First-principles data

HSE06 predicts that a (110) film of MgMnAu2 (about 9 Å thick) has a computed VBM–CBM gap of 0.00 eV.
evGW0@r2SCAN gives Sn$_3$SiGe$_2$N$_8$ (Cm) a computed VBM–CBM gap of 2.01 eV.
PBEsol gives La$_4$CuPdSn$_8$ (Cm) a computed VBM–CBM gap of 0.00 eV.
PBEsol+DMFT gives a free-standing 2D crystal of NiS$_6$F$_2$ (C2/m) (2 layers) (remark: not the ground state) a computed VBM–CBM gap of 2.10 eV.